Simulation summary

diamond cubic Si [Fd-3m, cubic], gold–carbon complex (AuSi–CSi), total spin moment of 0 μB in the +1 charge state and 1 μB in the 0 charge state | DD-r²SCAN (remark: such barriers missed their lab check, and real ones can be far lower) | ΔE_b for e⁻ capture (Marcus), initial charge state +1: 1.79 eV | classical barrier to hole trapping by the defect in charge state 0, from configuration-coordinate curves: 0.08 eV | Marcus barrier for valence-band hole capture by the 0 charge state: 0.06 eV